- Ba$_2$AuO$_2$Cl (space group R$\bar{3}$m), bromine at the chlorine position ($\mathrm{Br_{Cl}}$), 1 in 7: r²SCAN cell parameter a 4.321 Å, c-axis lattice parameter 29.13 Å, mean distance between the dopant and its 12 nearest neighbours 3.597 Å, relative change in volume per atom 0.634 %
- Ag$_5$In$_2$Sn$_2$ (space group P$\bar{1}$), (010) slab, 20.3 Å film: HSE (remark: doubtful: it includes the strain energy of another functional's geometry) surface energy 0.51 J/m²
- Sc$_6$Au$_5$Ga (space group Cmmm): vdW-DF3-opt1 density of states N(E) averaged over approximately E$_F$ ± 0.4 eV 0.795 states/eV per atom
- Sc$_3$Ir$_2$Co (space group Cmmm), (010) slab, 13.4 Å film: r²SCAN+rVV10 (remark: doubtful: it includes the strain energy of another functional's geometry) surface energy 2.27 J/m²
- CaCu$_4$In$_8$ (space group C2/m), neutral missing copper atom ($\mathrm{v_{Cu}}$), 26-atom cell, from the pure elements: HSE (remark: doubtful: it includes the strain energy of another functional's geometry) energy of formation 0.04 eV
- BaMgS$_2$ (space group Pnma), (001) slab, 13.8 Å film: rev-vdW-DF2 (remark: doubtful: the cell's symmetry or starting geometry may have kept it from a lower structure) computed band gap E$_g$ 2.21 eV
- PdAu2In6 (space group Immm), (001) surface, 6.9 Å film: SG4 work function Φ 4.16 eV
- TiS (space group P-6m2): SG4 density of states N(E) averaged over approximately E$_F$ ± 0.4 eV 0.337 states/eV per atom
- SrPdF$_4$ (space group I4/mcm), potassium at the strontium position ($\mathrm{K_{Sr}}$), 1 in 4: PET-OMat-S (machine-learned potential) ΔE$_{sub}$ 4.20 eV
- Ca$_5$Mg$_4$Al (space group P4/mmm): r²SCAN mean atomic volume 30.0 Å^3/atom
- Nb$_5$VIrAu (space group Pmm2): SOGGA ΔE$_f$ -0.27 eV per atom
- TiMnFeCo (space group F-43m), (110) surface, 6.1 Å film: r²SCAN (remark: doubtful) density of states N(E) averaged over approximately E$_F$ ± 0.2 eV 0.678 states/eV per atom, DOS spin polarization near E$_F$ -38.25 %, maximum site-projected spin moment 3.719 μB
- V$_4$Ru$_4$Ir$_5$ (space group I4/m), (100) slab, 9.7 Å film: PET-MAD-S 1.6 (machine-learned potential) surface energy 3.35 J/m²
- Rh$_2$Al$_3$ (space group P$\bar{3}$m1), (10$\bar{1}$0) slab, 10.8 Å film: r²SCAN computed band gap E$_g$ 0.00 eV
- Cd$_3$ZnS$_3$Te (space group Cm): PET-MAD-S 1.6 (machine-learned potential) lowest optical-branch frequency at the BZ center (negative for an imaginary mode) 35.77 cm⁻¹
- TiTa (space group Cmmm): r²SCAN cell parameter a 4.699 Å, length of lattice vector b 16.04 Å, c-axis lattice parameter 4.672 Å, density 10.79 g/cm3, average distance from each atom to its closest neighbor 2.769 Å, shortest interatomic distance d$_{min}$ 2.728 Å
- TaIrO$_4$ (space group C2/m), neutral antisite iridium on the tantalum sublattice ($\mathrm{Ir_{Ta}}$), 48-atom cell, from the pure elements: TM (remark: doubtful: it includes the strain energy of another functional's geometry) energy of formation 8.52 eV
- AgTlRhF6 (space group P312), neutral Cu interstitial, 27-atom cell, from the pure elements: r²SCAN energy of formation -1.46 eV
- Co$_2$Ni$_3$Al$_2$ (space group C2/m): GGA-PBEsol density of states N(E) averaged over approximately E$_F$ ± 0.2 eV 0.899 states/eV per atom, DOS spin polarization near E$_F$ -39.24 %, maximum site-projected spin moment 1.325 μB
- Mg$_2$Cd$_3$Se$_2$Te$_3$ (space group Cm), neutral lithium interstitial ($\mathrm{Li_{i}}$), 30-atom cell, from the pure elements: GGA-PBEsol (remark: doubtful) energy of formation 0.09 eV
- V$_5$Se$_4$ (space group I4/m): MS1 density of states N(E) averaged over approximately E$_F$ ± 0.4 eV 0.670 states/eV per atom
- BaS$_3$ (barium trisulfide) (space group Aea2), (100) slab, 3.4 Å film: r²SCAN ionisation energy 4.29 eV
- Ni$_7$GaP$_2$ (space group I4/mmm), neutral missing nickel atom ($\mathrm{v_{Ni}}$) (10-fold site), 50-atom cell, from the pure elements: GGA-PBEsol energy of formation 1.11 eV
- La$_2$Sb (space group P4/nmm), (100) slab, 9.2 Å film: GGA-PBEsol surface energy 0.91 J/m²
- clausthalite (lead selenide), hafnium at the lead position ($\mathrm{Hf_{Pb}}$), 1 in 16: GGA-PBEsol computed largest energy gap near the Fermi level 0.533 eV, computed ε(lowest unoccupied) − ε(highest occupied) 0.000 eV [experiment: undoped PbSe (cubic, Fm-3m): band gap = 0.28 eV (direct)]
- Ta$_3$NbC$_2$N$_2$ (space group P$\bar{6}$m2), neutral missing carbon atom ($\mathrm{v_{C}}$), 32-atom cell: HSE density of states N(E) averaged over approximately E$_F$ ± 0.4 eV 0.363 states/eV per atom
- RbAg$_3$Te$_2$ (space group C2/m): HISS+SOC computed band gap E$_g$ 1.06 eV
- HfZr$_2$Rh$_2$NiAl$_3$ (space group Amm2), (010) slab, 18.2 Å film: r²SCAN+rVV10 work function Φ 3.84 eV
- NiAs-type TiSe (space group P63/mmc), (11-20) surface, 5.0 Å film: GGA-PBEsol density of states N(E) averaged over approximately E$_F$ ± 0.2 eV 0.963 states/eV per atom
- D022 TaPd3 (space group I4/mmm), Ir substituting for Ta, 1 in 9: HSE ΔE$_{sub}$ 2.65 eV
- LiSnS$_2$ (space group R$\bar{3}$m), (10$\bar{1}$0) slab, 8.7 Å film: GGA-PBEsol surface energy 0.46 J/m²
- Sc6As3PS2 (space group C2/m), neutral Sc interstitial, 36-atom cell: HSE density of states N(E) averaged over approximately E$_F$ ± 0.4 eV 0.332 states/eV per atom